DFT results

Ga₂In₂P₃As (Pmm2), neutral antisite indium on the arsenic sublattice (In_As), 32 atoms/cell / DFT (PBEsol) / calculated HOMO-LUMO energy gap ΔEHL: 0.027 eV
NiPtCo (P2/m), (001) surface plane, film thickness 6.4 Å / DFT (PBE) / surface energy per unit area: 1.35 J/m2
SnGeTe₂ (P4/mmm), (110) surface plane, film thickness 9.1 Å / DFT (PBEsol) (remark: doubtful) / workfunction: 4.03 eV
CaC₂ (calcium carbide) (I4/mmm), (001) surface plane, film thickness 12.7 Å / r2SCAN meta-GGA / surface energy per unit area: 0.71 J/m2